First-principles data

At the r2SCAN level, an O vacancy with added NH near the interface of amorphous HfO2 on amorphous In2O3 (6.5 Å into the a-In2O3 from interface 1) (remark: one site in one model; the glass itself may hold the carrier; the passivant doesn't stay bonded at the defect; the same calculation in HSE06 missed its lab check) shows a +2/0 CTL referenced to the VBM of amorphous In2O3 of 0.58 eV.